1. interstitial F atom beneath the Rh(111) surface, least strongly bound atom of the F adlayer (5.3 nm⁻², 3 per cell), lowest-energy site at a depth of 2.15 to 4.3 Å, other adatoms remaining on the surface: r²SCAN+rVV10 on rescaled rev-vdW-DF2 geometries (remark: the same calculation in rev-vdW-DF2 missed its lab check on pure metals; the slab may have a lower magnetic state; a host atom moved far off its site; metastable, as a structure with a displaced host atom lies lower) energy relative to F on the surface 4.79 eV